Computed values

With HSE06 ΔSCF on r2SCAN+rVV10 geometries, we obtain for a surface Hf atom (bonded to 6 O, and to F of the adsorbate; 1.8 Å below the adsorbate-free surface's top heavy atom; one of 2 alike) beside reacted XeF2 (split into Xe (with no bond to the surface) and 2 × F (on Hf)) on hydroxylated m-HfO2(-111) with 2.3 terminal OH, 2.3 bridging OH and 2.3 H2O per nm² (surface coverage 0.76 nm⁻²) (remark: its lab check passed, but had no case like this; other products may be lower; less sure for a transition metal in a compound) a Hf 4f7/2 BE shift from the substrate signal of 0.19 eV.